KNa2Au3SbAs (R3m); LDA (remark: doubtful: it includes the strain energy of another functional's geometry); mixing enthalpy with respect to R-3m KNa2Au3As2 and R-3m KNa2Au3Sb2: 3.809 meV per atom